DFT results

Q: What does rev-vdW-DF2 give for Al(CH3CH(CH2)CH3)(N(CH3)2) adsorbed on Al/Sc-terminated Al3Sc(111)?
A: The C-N bond length within the adsorbate is 1.48 Å.

Task: estimate the rev-vdW-DF2 result for CH$_{3}$NCHC(CH$_{2}$)O/NiSi(010) (Ni/Si-terminated, axis convention b < a < c).
Answer: C-N bond length within the adsorbate 1.46 Å